Simulation summary

Ca2HgSi in Fm-3m by DFT-HSE06 => ΔH_f -0.46 eV/atom
Ag2ZnCl4 in I-4 by r2SCAN+D4 => ΔH_f -0.96 eV/atom
ScTi2Al4 in I4/mmm by DFT-HSE06 => ΔH_f -0.46 eV/atom
ZrWGe2Si2 in P4mm by DFT-PBEsol => ΔH_f -0.36 eV/atom
kagome-staircase Ni3V2O8 by DFT-r2SCAN => ΔH_f -1.97 eV/atom
Li4Cl3Br in Pm-3m by BEEF-vdW => ΔH_f -1.88 eV/atom
ZrPdPt7 in Fmm2 by PET-OMat-S (machine-learned potential) => ΔH_f -0.52 eV/atom
LaInS2 in R3m by DFT-PBEsol => ΔH_f -1.39 eV/atom
La3CuN3 in P4/mmm by BEEF-vdW => ΔH_f -1.12 eV/atom
Ga2S2Se in Imm2 by DFT (LDA) => ΔH_f -0.68 eV/atom
Cd2SeTe in I-42d by SevenNet-0 (machine-learned potential) => ΔH_f -0.55 eV/atom
Li3NbS3Te in R3m by SevenNet-0 (machine-learned potential) => ΔH_f -1.02 eV/atom